Q: What does DD-RSH-CAM give for an O-site vacancy (VO) in orthorhombic YBO2Se in Cmc21, No. 36?
A: The acceptor ionization energy (0/-1) is 4.07 eV and the (0/-1) defect level below the bottom of the conduction band is 0.25 eV.